First-principles data

Bi3 Pd12 Sn1 [P4/mmm]
functional: r2SCAN
number of electrons in occupied 4d states per Pd atom: 9.3
E_F-referenced center of mass of the occupied Pd 4d partial DOS: -3.00 eV
number of electrons in occupied 5s states per Sn atom: 1.4
E_F-referenced center of mass of the occupied Sn 5s partial DOS: -8.04 eV
number of electrons in occupied 5p states per Sn atom: 2.4
E_F-referenced center of mass of the occupied Sn 5p partial DOS: -4.58 eV

Be1 I1 La2 Ni1 [P-6m2]
functional: r2SCAN+rVV10
imaginary dielectric function ε_2 (interband only) at 0.5 eV: 22
imaginary dielectric function ε_2 (interband only) at 0.75 eV: 35
imaginary dielectric function ε_2 (interband only) at 1 eV: 37
imaginary dielectric function ε_2 (interband only) at 1.25 eV: 24
imaginary dielectric function ε_2 (interband only) at 1.5 eV: 19
imaginary dielectric function ε_2 (interband only) at 2 eV: 12

Ni2InS3 [Pc]
functional: r2SCAN
formation energy: -0.5 eV per atom

Ca1 La2 Ni1 [Cmcm]
functional: r2SCAN
La quadrupolar coupling constant C_Q (absolute value): 12.3 MHz
highest nuclear quadrupole resonance frequency of lanthanum: 2.37 MHz
principal component of the electric field gradient at the nickel site: -2.47 ×10²¹ V/m²
η_Q(Ni): 0.52
Ni quadrupolar coupling constant C_Q (absolute value): 9.66 MHz
highest nuclear quadrupole resonance frequency of nickel: 5.04 MHz

BaSn3 [R-3m]
functional: r2SCAN
imaginary dielectric function ε_2 (interband only) at 0.5 eV: 71
imaginary dielectric function ε_2 (interband only) at 0.75 eV: 61
imaginary dielectric function ε_2 (interband only) at 1 eV: 44
imaginary dielectric function ε_2 (interband only) at 1.25 eV: 34
imaginary dielectric function ε_2 (interband only) at 1.5 eV: 28
imaginary dielectric function ε_2 (interband only) at 2 eV: 21

Hf2 N1 Zn1 [Cmcm]
functional: r2SCAN
N_5d(E_F) of Hf in states/(eV·Hf atom): 0.64
N_3d(E_F) of Zn in states/(eV·Zn atom): 0.020
N_2p(E_F) of N in states/(eV·N atom): 0.060

BaPdPtZn [R3m]
functional: r2SCAN
electronic density of states at the Fermi level N(E_F): 0.39 per eV per atom

Fe1 Ni3 P2 [Ibam]
functional: r2SCAN
real dielectric function ε_1(633 nm): 1.7
imaginary part of the dielectric constant at a wavelength of 633 nm: 20